DFT results

HSEsol gives HfTiO4 (space group Pmn2_1) a calculated band gap of 3.01 eV. In experiments on HfTiO4 (orthorhombic, Pbcn), the optical gap is 3.42 eV (film, annealed, indirect allowed transition, XPS Hf:Ti 0.38:0.62, optical absorption).
DFT-r2SCAN predicts that Rb2PdF2I2 (space group Pmm2) (remark: without LO-TO splitting) has a highest zone-center phonon frequency of 387 cm⁻¹.